Calculated properties

Task: estimate the MS1 result for Ta2Tl in I4/mmm.
Answer: E_form 0.30 eV atom⁻¹

Q: What does vdW-DF-cx give for TaRuVN3 in P3 (remark: doubtful: it includes the strain energy of another functional's geometry)?
A: The E_form is -0.66 eV atom⁻¹.

Task: estimate the LDA result for Ta3Zr2CN4 in P3m1.
Answer: E_form -1.35 eV atom⁻¹

Task: estimate the LDA result for MgHfAsP in P2/m.
Answer: E_form -0.87 eV atom⁻¹

Q: What does PET-OMat-S+D3(BJ) (machine-learned potential) give for CsGeP in P3m1?
A: The E_form is -0.25 eV atom⁻¹.

Q: What does MS2 give for HfSi in Fm-3m?
A: The E_form is -0.45 eV atom⁻¹.
When HfSi (Pnma) is measured, the formation enthalpy is -142 kJ/mol (298 K).

Task: estimate the rVV10 result for GaAl3N3As in P3m1.
Answer: E_form -0.96 eV atom⁻¹

Q: What does r²SCAN+D3(BJ) give for K2CuBr in Cmcm?
A: The E_form is -0.83 eV atom⁻¹.

Q: What does LDA give for TlCdInI3Br3 in P1 (remark: doubtful: it relaxed to a cell whose proportions differ from the given one's by over 8%)?
A: The E_form is -1.18 eV atom⁻¹.

Task: estimate the HSE06 result for TaMoRhPt in Pmmm (remark: doubtful: it includes the strain energy of another functional's geometry).
Answer: E_form -0.58 eV atom⁻¹

Task: estimate the r²SCAN result for TaNb5Si4 in P4/m.
Answer: E_form -0.70 eV atom⁻¹

Q: What does PBEsol give for YIn4GaN6 in C2/m?
A: The E_form is -0.18 eV atom⁻¹.

Task: estimate the HSE06 result for Be4Te3O in P-43m (remark: doubtful: it includes the strain energy of another functional's geometry).
Answer: E_form -0.66 eV atom⁻¹

Q: What does LDA give for Ca3GaAsO3 in P63/mmc?
A: The E_form is -2.07 eV atom⁻¹.

Task: estimate the mBEEF result for Au5Sn in C2.
Answer: E_form -0.06 eV atom⁻¹
Experimentally, Au5Sn (ζ′, hcp, R32) has a formation enthalpy of -34.8 kJ/mol.

Task: estimate the PBEsol result for TaAlIr3 in Cmcm.
Answer: E_form -0.54 eV atom⁻¹

Task: estimate the PBEsol result for Sn2Pb3Si3 in R3m.
Answer: E_form 0.26 eV atom⁻¹

Task: estimate the r²SCAN result for ZrTiZn in P4/mmm.
Answer: E_form -0.17 eV atom⁻¹

Q: What does LDA give for Li2SrGeS4 in I-42m?
A: The E_form is -1.38 eV atom⁻¹.

Q: What does HSE06 give for Hf3N2 in R3m (remark: doubtful: it includes the strain energy of another functional's geometry)?
A: The E_form is -1.41 eV atom⁻¹.

Task: estimate the r²SCAN+rVV10 result for Pt2Mo-type VNi2.
Answer: E_form -0.23 eV atom⁻¹

Task: estimate the r²SCAN result for LaNi2AsN in Cmcm.
Answer: E_form -0.84 eV atom⁻¹

Task: estimate the r²SCAN result for Li6SbAs in P4/mmm (1/1 superlattice).
Answer: E_form -0.77 eV atom⁻¹

Q: What does PBEsol+D3(BJ) give for Ga2SnI6 in R3 (remark: doubtful: it includes the strain energy of another functional's geometry)?
A: The E_form is -0.80 eV atom⁻¹.

Q: What does MACE-MPA-0 (machine-learned potential) give for GaPbO3 in P-31m?
A: The E_form is -1.39 eV atom⁻¹.

Task: estimate the r²SCAN+rVV10 result for Zn2AlNO2 in Cmc2_1 (remark: doubtful: it includes the strain energy of another functional's geometry).
Answer: E_form -1.77 eV atom⁻¹

Task: estimate the PBEsol result for BaTe in P6_3/mmc.
Answer: E_form -1.73 eV atom⁻¹
Measurements on BaTe (Fm-3m) find a formation enthalpy of -269.6 kJ/mol.

Task: estimate the PBEsol result for Ca4AlCo3O10 in Cm (remark: doubtful).
Answer: E_form -2.19 eV atom⁻¹

Task: estimate the r²SCAN+D3(BJ)-ATM+SOC result for CsCdYF6 in P312.
Answer: E_form -3.42 eV atom⁻¹

Task: estimate the MACE-MPA-0 (machine-learned potential) result for In3GaSb4 in I-42m.
Answer: E_form -0.13 eV atom⁻¹

Q: What does LDA give for Ta3NbSe8 in R-3m?
A: The E_form is -0.82 eV atom⁻¹.

Task: estimate the mBEEF result for LiBaSeH in P4/nmm.
Answer: E_form -1.25 eV atom⁻¹